nickel hafnium oxide (NiHf2O5) in P2_1/c by r2SCAN+U -> enthalpy of formation -3.17 eV atom⁻¹
copper tungsten oxide (Cu3WO6) in Pa-3 by r2SCAN+U -> maximum local magnetic moment 0.68 μB, Js 0.00 T, energy of the lowest non-ferromagnetic order relative to the ferromagnetic state -15 meV per magnetic atom
gallium germanide (Ga2Ge7) in R-3m by r2SCAN -> enthalpy of formation 0.02 eV atom⁻¹
cadmium antimonide (CdSb2) in Pna2_1, nonmagnetic calculation by r2SCAN+rVV10 -> density ρ 5.58 g cm⁻³, crystal binding energy relative to isolated atoms 2.32 eV atom⁻¹
CaMgPb in Pnma by r2SCAN -> density ρ 5.44 g cm⁻³, formation energy ΔEcp relative to the most competing phases -88 meV per atom, crystal binding energy relative to isolated atoms 2.78 eV atom⁻¹, electronic density of states at the Fermi level N(EF) 0.04 per eV per atom
BiOS in P2_1/m, nonmagnetic calculation by r2SCAN+rVV10 -> enthalpy of formation -0.97 eV atom⁻¹
strontium ruthenium oxide (Sr11Ru10O33) in P-1 by r2SCAN -> bulk modulus K 161 GPa
nickel vanadium telluride (Ni3V5Te8) in Pm by r2SCAN+rVV10 (remark: the magnetic order is undecided) -> net spin moment 0.06 μB per atom
strontium yttrium nickel oxide (SrY2NiO5) in P4/mbm by PET-MAD, harmonic, on a structure that the potential relaxed and DFT didn't -> minimum optical mode frequency at Γ from a machine-learning force field (MLFF, imaginary modes negative) 88 cm⁻¹, ML-potential frequency of the top Gamma-point phonon excluding the LO shift 662 cm⁻¹, lowest vibrational wavenumber among modes that double the unit cell (machine-learned force field, negative when imaginary) 74 cm⁻¹, MLIP minimum phonon frequency ω_min (negative if imaginary, otherwise 0) 0 cm⁻¹, maximum phonon frequency (machine-learning potential) 707 cm⁻¹, average phonon frequency from a machine-learning interatomic potential 299 cm⁻¹
ScIn3S6 in P-4m2 by r2SCAN+rVV10 -> theoretical minimum vertical gap between the valence and conduction bands 1.36 eV
NiPd2 intermetallic in P-3m1, (0001) surface by r2SCAN+rVV10 -> E_surf 1.59 J/m2
MgWN2 in R3m by r2SCAN -> bulk modulus K 274 GPa
holmium iridium boride (Ho2Ir6B) in Fm-3m by r2SCAN -> density ρ 18.18 g cm⁻³, electronic density of states at the Fermi level N(EF) 0.395 per eV per atom
FePdSi in Pnma, (111) surface by r2SCAN -> E_surf 1.62 J/m2
strontium lanthanum gallium sulfide (Sr2LaGaS5) in P-1 by r2SCAN -> theoretical VBM–CBM gap 3.00 eV
Ti2Zn3Sn intermetallic in P-62m by r2SCAN -> net spin moment 0.34 μB per atom